First-principles data

DFT-HSE06 predicts that a C vacancy near the interface of SiO2 on the (11-20) face of 4H-SiC (4H-SiC region, 0.7 Å from interface no. 1, 4 Si in the site's first coordination shell) (remark: one site in one model; shallow levels aren't counted; the defect moves or rebonds away from this site; includes a wider rearrangement of the stack) has a most stable defect charge state at the valence-band edge of 4H-SiC of 2 e and a q at E_F = E_CBM (4H-SiC) of -2 e.